Computed values

[GGA-PBEsol] Pb2BiF7 (Cm): net magnetic moment μ = 0.00 Bohr magnetons per atom
[r²SCAN] Ag3TaS4 (P-43m): net magnetic moment μ = 0.00 Bohr magnetons per atom